Computed values

ZnO (zinc(II) oxide) (P63mc, #186), 1/3[1-100](0001) slip, slip between the narrowly spaced planes (glide set), biaxial in-plane strain of +2%; LDA on r²SCAN geometries (remark: not checked against measurements); γ_us (normal relaxation only) 995 mJ/m²; generalized stacking fault energy (GSFE) at the end of the slip path, relaxed only normal to the fault plane 80.4 mJ/m²
(0001) surface of β-Si3N4 with NH2 and NH coverages of 6.0 and 6.0 nm⁻², C atom (in C6H15O3Si; bonded to 2 H, O and C; one of 3 alike) of the adsorbed product of the step N-H* + Si(OEt)4 → N-Si(OEt)3* + EtOH, adsorbed at an areal density of 0.67/nm²; r²SCAN ΔSCF on r²SCAN+rVV10 geometries (remark: not checked against measurements; the product may have lower forms); core-level C 1s binding-energy shift (relative to C bonded to 2 H, O and C in gaseous Si(OEt)4) -1.07 eV; initial-state part of the C 1s shift (relative to C bonded to 2 H, O and C in gaseous Si(OEt)4) -0.13 eV; final-state (screening) part of the C 1s shift (relative to C bonded to 2 H, O and C in gaseous Si(OEt)4) -0.94 eV
InGaZnO4 (amorphous, quench rate = 270 K/ps), O atom (bonded to 2 In and 2 Zn; 2.57 Å from the defect) at interstitial H (charge -1; as H on metal; nearest metals Zn at 1.7 Å, In at 1.8 Å, Ga at 2.5 Å, Zn at 3.3 Å and Zn at 3.3 Å); HSE06 on r²SCAN geometries (remark: such values missed their lab check; a learned potential made the glass; usually not the lowest form at this charge); C_Q(¹⁷O) -1.32 MHz
the reaction MoO2(NH3)Cl* → MoO2Cl* + NH3* on Mo/N-terminated β-Mo2N(001); r²SCAN+rVV10//rev-vdW-DF2 (remark: the same calculation in rev-vdW-DF2 missed its lab check; DFT didn't follow the whole path); E_a from the adsorbed reactant 0.12 eV